Computed values

[TASK] LiBSe2 [No. 156], +3% biaxial strain in the (0001) plane, other dimensions held: calculated band gap = 0.64 eV
[MACE-MPA-0 (machine-learned potential)] rock-salt lithium hydride, -2% biaxial strain in the (001) plane: energy relative to the unstrained cell = 2.106 meV/atom, mean in-plane stress, positive in tension = -2.241 GPa
[MACE-MPA-0 (machine-learned potential)] L11 NiCu [No. 166]: volume = 11.4 Å³ per atom
[vdW-DF-C09] Ge3N2 [No. 160]: calculated band gap = 0.00 eV
[SevenNet-l3i5 (machine-learned potential)] VFePd3Ni3 [No. 115]: bulk modulus = 159 GPa
[DFT (PBE)] monoclinic cobalt monogermanide: shortest distance from Ge to its first shell of neighbours = 2.379 Å, longest distance from Ge to its first shell of neighbours = 2.524 Å
[DFT (PBEsol)] Cd2ZnS3 [No. 5], -1% biaxial strain in the (001) plane: hole mass (harmonic mean over directions) = 0.320 m_e, energy relative to the unstrained cell = 1.294 meV/atom, mean in-plane stress, positive in tension = -0.831 GPa
[PBEsol+D3(BJ)] Mg3CTe [No. 221], -1.6% biaxial strain in the (001) plane: energy relative to the unstrained cell = 4.854 meV/atom, mean in-plane stress, positive in tension = -2.907 GPa
[DFT (PBEsol)] Cs6AuCuO2 [No. 187]: lattice constant a = 7.735 Å, density = 5.016 g/cm³, mean distance to the nearest neighbour = 2.981 Å, shortest distance from Cs to its first shell of neighbours = 2.759 Å, longest distance from Cs to its first shell of neighbours = 2.759 Å
[PET-OMat-S (machine-learned potential)] Nb3Cr3Ga2 [No. 25]: volume = 15.1 Å³ per atom
[LAK] ZrCrN2 [P-3m1] (remark: not the ground state): net magnetic moment = 0.62 μB per atom
[MACE-MPA-0 (machine-learned potential)] K2TaBiO6 [No. 38]: lowest optical phonon at the zone centre (negative if imaginary) = 76.13 cm⁻¹
[rev-vdW-DF2] W2Mo2SeTe7 [No. 156], -2% biaxial strain in the (0001) plane: mean electron effective mass = 0.50 electron masses
[PBE+U] EuCo3Si2 [Imma]: net magnetic moment = 1.08 μB per atom
[DFT (PBEsol)] InGa5N6 [No. 8]: mean electron effective mass = 0.14 electron masses
[DFT (PBEsol)] Rb4TiSe4 [No. 215]: volume = 35.4 Å³ per atom